Q: What does GGA-PBEsol give for La4NiPt3Zn2 (#8)?
A: The atomic volume is 21 Å³/atom.